epsilon-Ti2N [P4_2/mnm], under uniaxial strain of +2.4% in the [110] direction / r2SCAN / density of states N(E) averaged over approximately EF ± 0.2 eV 0.461 states/eV per atom / direction-averaged Drude plasma frequency 3.791 eV / orientationally averaged ρλ figure of merit 13.26 10⁻¹⁶ Ω m² / energy difference ΔE with respect to the unstrained lattice 7.722 meV/atom / uniaxial stress σ (positive in tension) 8.274 GPa
breithauptite (NiSb) / PBE / density of states N(E) averaged over approximately EF ± 0.2 eV 0.563 states/eV per atom / ⟨vF⟩ 6.167 10⁵ m/s
VTa2C3 [P-3m1], at the lattice parameters of ZrTa2C3 / PBEsol / density of states N(E) averaged over approximately EF ± 0.2 eV 0.481 states/eV per atom
CsTiBr3 [P6_3/mmc] / LDA / density of states N(E) averaged over approximately EF ± 0.2 eV 0.583 states/eV per atom
NiAs-type PdSb / PBE / density of states N(E) averaged over approximately EF ± 0.2 eV 0.476 states/eV per atom / ⟨vF⟩ 7.649 10⁵ m/s
hexagonal close-packed Tc / PBE / density of states N(E) averaged over approximately EF ± 0.2 eV 1.012 states/eV per atom / ⟨vF⟩ 4.986 10⁵ m/s
β-LiAl / PBE+D4 / density of states N(E) averaged over approximately EF ± 0.2 eV 0.174 states/eV per atom / ⟨vF⟩ 5.494 10⁵ m/s
β-Sn [I4_1/amd], -2.4% biaxial strain in (001), no Poisson relaxation / r2SCAN / density of states N(E) averaged over approximately EF ± 0.2 eV 0.403 states/eV per atom / ⟨vF⟩ 13.85 10⁵ m/s / direction-averaged Drude plasma frequency 9.272 eV / basal-plane Drude plasma energy ħω_p 9.466 eV / Drude plasma frequency for light polarized along c 8.871 eV / orientationally averaged ρλ figure of merit 8.588 10⁻¹⁶ Ω m²